First-principles data

1. Cr3C (010) (Pnma) covered by Cu (111) (Fm-3m): r2SCAN+rVV10 work of separation W_sep 4.38 J m-2, closest atomic contact across the interface 2.40 Å, Φ(Cu) − Φ(Cr3C) 0.06 eV
2. CdCl2 (0001) (R-3m) covered by TaS3 (10-1) (P2_1/m): r2SCAN+rVV10 closest atomic contact across the interface 3.36 Å, interface dipole Δ 0.03 eV